DFT results

ωB97M-V//ωB97X-D3(BJ) predicts that gaseous YMe3 (name: trimethylyttrium) has a Y 5s share of the extra electron's orbital in the relaxed anion of 38 %, a Y 4d share of the extra electron's orbital in the relaxed anion of 21 %, a C 2p share of the extra electron's orbital in the relaxed anion of 5 %, a share of the extra electron's orbital in the relaxed anion that lies outside the free atoms' occupied shells of 33 % and a root-mean-square radius of the extra electron's orbital in the relaxed anion of 2.8 Å.
ωB97M-V//ωB97X-D3(BJ) predicts that gaseous YMe2 (name: dimethylyttrium) has a Y 5s share of the extra electron's orbital in the relaxed anion of 61 %, a Y 4d share of the extra electron's orbital in the relaxed anion of 16 %, a share of the extra electron's orbital in the relaxed anion that lies outside the free atoms' occupied shells of 18 % and a root-mean-square radius of the extra electron's orbital in the relaxed anion of 2.7 Å.
ωB97M-V//ωB97X-D3(BJ) predicts that gaseous YI2 (name: yttrium diiodide) has a Y 5s share of the extra electron's orbital in the relaxed anion of 62 %, a Y 4d share of the extra electron's orbital in the relaxed anion of 29 %, a share of the extra electron's orbital in the relaxed anion that lies outside the free atoms' occupied shells of 8 % and a root-mean-square radius of the extra electron's orbital in the relaxed anion of 2.3 Å.
ωB97M-V//ωB97X-D3(BJ) gives gaseous YF2 (name: yttrium difluoride) a Y 5s share of the extra electron's orbital in the relaxed anion of 74 %, a Y 4d share of the extra electron's orbital in the relaxed anion of 9 %, a share of the extra electron's orbital in the relaxed anion that lies outside the free atoms' occupied shells of 16 % and a root-mean-square radius of the extra electron's orbital in the relaxed anion of 2.6 Å.